Simulation summary

Calculations on MoCoCu2 (space group Amm2, orthorhombic) (+2% axial strain in the [100] direction) with GGA-PBE yield a net magnetic moment of 0.11 μB per atom.
Calculations on cubic perovskite SrCoO3 (-1% biaxial strain parallel to (001)) with PET-OMat-S (machine-learned potential) yield an energy relative to the unstrained cell of 0.959 meV/atom and a mean in-plane stress, positive in tension of -1.329 GPa.